Computed values

With rev-vdW-DF2 with spin-orbit coupling, we obtain for 4L-MoS2 with stacking order AbA-BaB-AcA-CaC (stacking sequence read from the bottom up, capital letters denote anions) (remark: not checked against measurements) a computed bandgap energy of 1.0 eV.
With LDA, we obtain for wz-Al0.75Sc0.25N with O impurities on 6.25% of anion lattice sites, compensated by vacancies on 2.08% of cation lattice sites ((0001) growth plane, +1% biaxial strain, disorder represented by a single quasi-random Al35Sc12N45O3 supercell) (remark: the same calculation in HSE06 missed its lab check) a computed bandgap energy (counting any defect levels) of 3.2 eV.
With PBEsol, we obtain for rock salt Al0.75Sc0.25N with Ga on 33.3% of the cation sites (stress-free, one quasi-random Al20Ga16Sc12N48 cell) (remark: the same calculation in HSE06 missed its lab check) a computed bandgap energy (counting any defect levels) of 2.0 eV.
With r2SCAN, we obtain for polar orthorhombic (Pca21) HfO2 with Mg on 3.12% of the cation sites and compensating vacancies on 1.56% of the O sites ((111) film at +2% biaxial strain, one quasi-random Hf31MgO63 cell) (remark: not checked against measurements) a computed bandgap energy (counting any defect levels) of 4.3 eV.
Calculations on a 180° ferroelectric domain wall lying in the (21-30) plane of wurtzite CdS (IDB* model, kink interval 2½ cells, step mechanism: kink motion, biaxial strain (in the plane perpendicular to the polarization axis): -3%) with HSE06 on r2SCAN+rVV10 geometries (remark: not checked against measurements; small changes of the gap are unreliable) yield a computed bandgap energy (of a single domain, on the supercell's k-mesh) of 2.1 eV, a computed bandgap energy (with the walls, on the supercell's k-mesh) of 2.1 eV, a valence-band edge shift with respect to the single domain of 0.02 eV and a ΔEc relative to a single domain of 0.05 eV.
Calculations on wurtzite AlN alloyed with Zn and Ta at 4.17% and 2.08% of the cation sites, respectively (fully relaxed, single Al45Zn2TaN48 SQS) with HSE06 (remark: this method missed its lab check) yield a computed bandgap energy (counting any defect levels) of 4.2 eV.
Calculations on vacancy-compensated Al-doped Pca2₁ Hf0.5Zr0.5O2, Al on 6.25% of cation sites and vacancies on 1.56% of O sites ((001) thin film, 0% epitaxial strain, one Hf15Zr15Al2O63 SQS supercell, lowest unconstrained path found for ferroelectric switching of 32 f.u.) with HSE06 on r2SCAN+rVV10 geometries (remark: the saddle is unconfirmed) yield a computed bandgap energy (at the transition state) of 5.2 eV.
With LDA, we obtain for wurtzite Al0.67Sc0.33N with substitutional Hf (4.17% of cations) and substitutional C (4.17% of anions) (fully relaxed, single Al30Sc16Hf2C2N46 SQS) (remark: the same calculation in HSE06 missed its lab check) a computed bandgap energy (counting any defect levels) of 2.1 eV.
Calculations on polar orthorhombic Hf0.5Zr0.5O2 (space group Pca2_1) with 12.5% of the cations replaced by Sc and 12.5% by Nb (fully relaxed, single Hf12Zr12Sc4Nb4O64 SQS) with LDA (remark: not checked against measurements) yield a computed bandgap energy (counting any defect levels) of 3.0 eV.
With HSE06, we obtain for wurtzite AlN with Yb on 16.7% of the cation sites (stress-free, one quasi-random Al40Yb8N48 cell) (remark: this method missed its lab check; 4f levels left out) a computed bandgap energy (counting any defect levels) of 4.8 eV.
With optB86b-vdW, we obtain for a stack of α-In2Se3-type In2S3 (fourfold side up), α-In2Se3-type In2S3 (fourfold side down) and α-In2Se3-type In2S3 (fourfold side down) (bottom to top) in AcBbA BcCaB CaAbC stacking (stacking sequence read from the bottom up, capital letters denote anions) (remark: not checked against measurements; rough, as the gap is nearly or fully closed; a negative gap means that bands overlap) a computed bandgap energy of 0.0 eV.
Calculations on t-phase HfO2 (P42/nmc) with 18.8% Dy (cation-site basis) and 4.69% compensating O vacancies (O-site basis) (fully relaxed, single Hf26Dy6O61 SQS) with LDA (remark: not checked against measurements; the tetragonal cell is distorted, and is tetragonal only on average; nearer to cubic than to tetragonal; 4f levels left out) yield a computed bandgap energy (counting any defect levels) of 4.1 eV.
With HSE06 on r2SCAN+rVV10 geometries, we obtain for a 180° ferroelectric domain wall lying in the (31-40) plane of wurtzite LiI (IDB* model, kink interval 3½ cells, step mechanism: kink motion, biaxial strain (in the plane perpendicular to the polarization axis): +3%) (remark: not checked against measurements; small changes of the gap are unreliable) a computed bandgap energy (of a single domain, on the supercell's k-mesh) of 5.2 eV, a computed bandgap energy (with the walls, on the supercell's k-mesh) of 5.2 eV, a valence-band edge shift with respect to the single domain of 0.02 eV and a ΔEc relative to a single domain of 0.00 eV.
With HSE06, we obtain for t-phase ZrO2 (space group P42/nmc) with 18.8 cation% Ge (fully relaxed, single Zr26Ge6O64 SQS) (remark: not checked against measurements; the tetragonal cell is distorted, and is tetragonal only on average) a computed bandgap energy (counting any defect levels) of 5.4 eV.
Calculations on t-phase HfO2 (P42/nmc) with 3.12% Sr (cation-site basis) and 1.56% compensating O vacancies (O-site basis) (fully relaxed, single Hf31SrO63 SQS) with LDA (remark: not checked against measurements; the tetragonal cell is distorted, and is tetragonal only on average) yield a computed bandgap energy (counting any defect levels) of 4.2 eV.
With HSE06 on r2SCAN+rVV10 geometries, we obtain for silicon-doped HfO2, monoclinic P21/c polymorph, 6.25% cation-site doping (coherent with the (001) plane of the polar phase at -1% biaxial strain, in its own most stable orientation, one SQS supercell (Hf30Si2O64)) (remark: not checked against measurements; the monoclinic phase is strongly distorted) a computed bandgap energy (counting any defect levels) of 6.0 eV.
Calculations on wurtzite GaN with Y on 16.7% of the cation sites ((0001) film at +2% biaxial strain, one quasi-random Ga40Y8N48 cell) with PBEsol (remark: the same calculation in HSE06 missed its lab check) yield a computed bandgap energy (counting any defect levels) of 1.6 eV.
With r2SCAN, we obtain for magnesium-doped zinc blende ZnO, 33.3 at.% on the cation sublattice (fully relaxed, single Zn32Mg16O48 SQS) (remark: the same calculation in HSE06 missed its lab check) a computed bandgap energy (counting any defect levels) of 1.9 eV.
Calculations on monoclinic ZrO2, space group P21/c, doped with gadolinium (6.25% of cation sites) and containing 1.56% compensating oxygen vacancies (coherent with the (001) plane of the polar phase at -1% biaxial strain, in its own most stable orientation, one SQS supercell (Zr30Gd2O63)) with PBEsol (remark: not checked against measurements; 4f levels left out) yield a computed bandgap energy (counting any defect levels) of 3.7 eV.
Calculations on vacancy-compensated Ca-doped Pca2₁ Hf0.5Zr0.5O2, Ca on 9.38% of cation sites and vacancies on 4.69% of O sites (fully relaxed, single Zr15Hf14Ca3O61 SQS) with HSE06 (remark: not checked against measurements; the polar phase is strongly distorted; a more distorted form of the stress-free polar phase is lower) yield a computed bandgap energy (counting any defect levels) of 5.3 eV.
Calculations on In-doped wurtzite GaN with In on 4.17% of cation sites (zero stress, single Ga46In2N48 SQS, homogeneous polarization switching via the nonpolar h-BN-like phase) with HSE06 on r2SCAN+rVV10 geometries yield a computed bandgap energy (at the transition state) of 2.6 eV.
With HSE06 on r2SCAN+rVV10 geometries, we obtain for In-doped orthorhombic Pbcn HfO2 with 6.25% of cation sites doped and charge-compensating O vacancies on 1.56% of O sites (fully relaxed, single Hf30In2O63 SQS) (remark: not checked against measurements) a computed bandgap energy (counting any defect levels) of 4.8 eV.
With HSE06 on r2SCAN+rVV10 geometries, we obtain for rock salt-type GaN:Mg,Nb (8.33% Mg, 4.17% Nb, relative to all cations) (fully relaxed, single Ga42Mg4Nb2N48 SQS) (remark: this method missed its lab check) a computed bandgap energy (counting any defect levels) of 2.4 eV.
Calculations on Y/F co-substituted rutile TiO2 (1 Ti-site Y and 1 O-site F per 8 f.u.) (stress-free Cm structure, most stable atomic arrangement found) with DD-PBE0 on r2SCAN+rVV10 geometries (remark: not checked against measurements) yield a computed bandgap energy of 3.6 eV.